Computed values

SeO2(001) surface (P212121, no. 19), terminated by O over Se; r2SCAN+rVV10; filled surface states above valence top 0.49 eV; tensile surface stress averaged over directions 0.5 N/m
Sr6TaO8 (Fm-3m), (111) surface, ending in half a plane of Sr over O; r²SCAN; tensile surface stress averaged over directions 0.8 N/m
Heusler HoPd2Sn(100) surface, terminated by 2 Pd over HoSn; r²SCAN; work function 4.48 eV
hexagonal ZnTiO3, neutral Ti vacancy (V_Ti), μ_Ti at the Ti-rich limit; r²SCAN; formation energy 13.56 eV
Pt3Pb2Se2(130) surface (Cmcm, no. 63), terminated by Se (out of Pt2Se) over Pt, Pb, 2 Pt (out of Pt2Se) and Se; r²SCAN; work function 4.59 eV
TlSbP2S6 (P21), F on S's site, site 2a at 0.09 0.7 0.23, in the growth that favours it most; r2SCAN+rVV10 with HSE06 band edges; formation energy with Fermi level in mid gap 0.65 eV
Sn2O3 (R-3, no. 148), N atom occupying an O lattice site (N_O), at the defect's most favorable μ limit; r2SCAN+rVV10 with HSE06 band edges; formation energy with Fermi level at valence band top (charge +1) 2.07 eV; formation energy with Fermi level at valence band top (charge 0) 2.11 eV; formation energy with Fermi level at valence band top (charge -1) 3.03 eV
B3 AlAs, H-Te pair (H_i–Te_As); HSE; net spin moment (charge 0) 0 μB